Computed values

Compound; Symmetry; System; Theory; Remark; Total energy with respect to the R3m structure [meV/atom]
monoclinic indium monoselenide; -; -; PBE; doubtful: it includes the strain energy of another functional's geometry; 41.90
6H-silicon carbide; -; initialized in the P63mc phase; PBEsol; -; -0.71
GeSe (germanium selenide); F-43m, no. 216; -; LDA; doubtful: it includes the strain energy of another functional's geometry; 367.2
SiSn; P63mc; started as P63mc (form 1); r2SCAN; doubtful: it includes the strain energy of another functional's geometry; 1.93